Computed values

BEEF-vdW run on RbNaCdO2 (C2/c), (001) surface, 7.2 Å film finished: CBM depth below vacuum = 2.65 eV
LDA run on SbAsO3 (P21/c), atomically thin sheet, 3L finished: CBM depth below vacuum = 2.52 eV
HSE06+D3 run on ordered Hf0.8Zr0.2S1.6Te0.4 (C2/m), atomically thin sheet, 2L finished: CBM depth below vacuum = 4.86 eV
r²SCAN run on lead iron tantalate (Pb2FeTaO6) (I4/m), (100) surface plane, 5.6 Å thick layer (remark: not the ground state) finished: CBM depth below vacuum = 2.82 eV
rSCAN run on antifluorite magnesium silicide, (311) surface plane, 22.9 Å thick layer finished: CBM depth below vacuum = 3.71 eV
PBEsol run on In5P3Sb2 (C2), (100) surface, 9.7 Å film finished: CBM depth below vacuum = 3.51 eV
rVV10 run on MnGeCl4 (C2/m), atomically thin sheet, layer number N = 1 finished: CBM depth below vacuum = 4.56 eV
PBEsol run on AlP (P42/mnm), (001) surface, 3.9 Å film finished: CBM depth below vacuum = 3.67 eV